r²SCAN+rVV10 gives N_S in freestanding 1L WS2 (2H phase, biaxial strain ε = −2%) (remark: a lower bound, as the guest's own compounds aren't counted; not checked against measurements) a neutral-state formation energy, W-rich, relative to N2 gas for N of 0.29 eV and a neutral-state formation energy, S-rich, relative to N2 gas for N of 1.54 eV.
B3LYP-D4/C-PCM predicts that the fourth intermediate in the aqueous cleavage of the Si-N bond of Si(NH2)3-NH2 (a cluster model of silicon nitride) by HF with acetic acid (3 further explicit waters, etchant at 1 mol/L, its parts already together, associative path; at this point: adduct) has a Si–N distance to the leaving group of 1.978 Å.
ωB97M-V/SMD//B3LYP-D4 gives the first intermediate in the aqueous cleavage of the Ge-O bond of Ge(OH)3-OGeH3 (a cluster model of GeO2) by HF with H3O⁺ (3 further explicit waters, etchant at 1 mol/L, its parts already together, associative path; at this point: adduct) a Ge-O WBO (bond to leaving group) of 0.72, a partial charge on the central Ge from IAO population analysis of 1.77 e, an IAO-derived partial atomic charge on the O being displaced of -0.90 e and a WBI of the newly formed Ge–F bond of 0.49.
a collision-limit estimate on PBE0-D3(BJ) predicts that the gas-phase reaction MgCl(NMe2) → MgCl + NMe2 (remark: not checked against measurements) has a log10 of an upper bound on the high-pressure rate constant in s⁻¹ at 200 °C of -9.9, a log10 of an upper bound on the high-pressure rate constant in s⁻¹ at 300 °C of -5.0 and a log10 of an upper bound on the high-pressure rate constant in s⁻¹ at 400 °C of -1.6.
ωB97M-V//ωB97X-D3(BJ) predicts that gaseous Mo(EtCp)2⁻ (anion of: bis(ethylcyclopentadienyl)molybdenum) has a ground-state multiplicity of 2.
PBEsol ΔSCF on r²SCAN+rVV10 geometries predicts that a C atom (in C5HF6O2; bonded to H and 2 C) of reacted hexafluoroacetylacetone (enol) (split into C5HF6O2 (on Hf) and H (on O)) on bare monoclinic HfO2(-111) (coverage 0.76 per nm²) (remark: its lab check passed, but had no case like this; other products may be lower) has a C 1s core-electron binding energy (CEBE) from the adsorbate-free substrate's vacuum level on a scale anchored to one measured line of 290.34 eV.
HISS gives a Si dangling bond (backed by three N) with added Cl near the interface of SiO2 on Si3N4 (6.8 Å into the a-Si3N4 from interface 1) (remark: one site in one model; a metastable level in HSE06; the glass itself may hold the carrier; a lower structure may be missing; the same calculation in HSE06 missed its lab check) an ε(+1/0) − E_VBM, a-Si3N4 of 0.60 eV.
r²SCAN on HSE06 geometries gives a Cu substitutional on Ti in rutile TiO2 (charge -2, spin 1/2, about C2h symmetry, nucleus: Cu with 6 O at 1.97 to 2.10 Å, part of the defect and with the most spin) a net spin within the atom's Voronoi cell of 0.687 electrons.
DFT-PBEsol predicts that the band of the Ge-H stretch of GeH bonded to three Ge (3 modes per cell) at the reacting site before the step Ge-H* + MoO2Cl2 → Ge-MoO2Cl* + HCl on Ge(100)-(2×1), with one H on each dimer atom (1.3 nm² cell) (remark: not checked against measurements) has an IR intensity per cell with the field normal to the surface of 67 km/mol.
r²SCAN + a Boltzmann size-effect model predicts that Au3Zr (space group #59) (averaged over crystal orientations, single-crystalline, specularity p = 0, a axis shorter than b) (remark: not checked against measurements; its bulk resistivity comes from a calculation that missed its lab check) has an electrical resistivity at T = 295 K for a square cross-section interconnect line with 5 nm width of 62.8 μΩ-cm, an electrical resistivity at T = 295 K for a square cross-section interconnect line with 10 nm width of 46.6 μΩ-cm, an electrical resistivity at T = 295 K for a square cross-section interconnect line with 20 nm width of 38.7 μΩ-cm and an electrical resistivity at T = 295 K for a square cross-section interconnect line with 50 nm width of 34.3 μΩ-cm.
rev-vdW-DF2 predicts that one gallium atom incorporated on the aluminum sublattice of RhAl at 2.2 Å below the Al/Rh-terminated (110) face (remark: this method missed its lab check on pure metals) has a substitution energy of Ga for Al (Ga referenced to gas-phase GaH3 minus 3/2 H2, Al to solid Al) of -0.68 eV and an energy of segregation from the corresponding site 4.3 Å deep to this site (negative if favorable) of -0.04 eV.
DFT-r2SCAN gives the N-vacancy pair (N_O–Vac_In) in bixbyite In2O3 (charge +2, C1 symmetry, local vibrational mode: the highest of 3 found about its light atoms) (remark: the defect has a further local mode, which wasn't calculated) a KE(defect N)/KE(mode) of 0.50, a mode kinetic energy fraction on O at 1.25 Å from the defect's N of 0.35, a mode kinetic energy fraction on O at 1.27 Å from the defect's N of 0.15 and a displacement angle θ relative to ⟨111⟩ (defect N) of 12 deg.
DFT-r2SCAN gives interstitial O (O_i) diffusion in Al2Au (space group #225) (highest-energy TS for 3D migration, O neighbors: 3 Al) a lower O vibrational frequency ħω normal to the jump path in a rigid host lattice of 38 meV and a higher vibrational energy ħω of O perpendicular to the migration path (host atoms fixed) of 75 meV.
harmonic transition-state theory on r²SCAN+rVV10//rev-vdW-DF2 gives the reaction Mo(N(CH3)2)4* → Mo(CH3NCH2)(N(CH3)2)3* + H* on Si-terminated hexagonal MoSi2(10-11) (remark: the same calculation in rev-vdW-DF2 missed its lab check on barriers; the barrier may be too low, as DFT didn't follow the whole path) a decadic logarithm of the forward rate coefficient in s⁻¹ at 200 °C of 2.9, a decadic logarithm of the forward rate coefficient in s⁻¹ at 300 °C of 4.9, a decadic logarithm of the forward rate coefficient in s⁻¹ at 400 °C of 6.4, a log10(k_rev/s⁻¹) at 300 °C, per site at unit coverages of -0.8 and a log10 of the probability of reaction per surface impingement from the gas at 300 °C of 0.0.
ωB97M-V/C-PCM//B3LYP-D4 gives SiGe cluster model Ge(SiH3)(OH)2-H undergoing Ge-H oxidation by aqueous HO2⁻ (oxidation by a one-step mechanism, 1 mol dm⁻³ etchant, 3 explicit water molecules added) (remark: this method missed its lab check; probably too high, as this functional overestimates saddles with a long O-O bond) a Gibbs energy at 25 °C of the activated complex (forming Ge···O and H···O, breaking Ge···H and O···O) minus that of the isolated reactants of 92.5 kJ mol⁻¹.
HSE06 on r²SCAN geometries predicts that an H atom (neighbours Zn at 1.82 Å (which has 4 O), In at 2.01 Å (5 O), In at 2.37 Å (5 O); nearest O at 2.34 and 2.50 Å) at interstitial H (charge -1; as H on metal; nearest metals Zn at 1.8 Å, In at 2.0 Å, In at 2.4 Å, Ga at 2.7 Å and Ga at 2.7 Å) in amorphous InGaZnO4 quenched at 3 K/ps (remark: such values missed their lab check, which had only other elements; a learned potential made the glass; usually not the lowest form at this charge) has a C_Q(²H) of 0.038 MHz and an electric-field-gradient (EFG) asymmetry η of 0.23.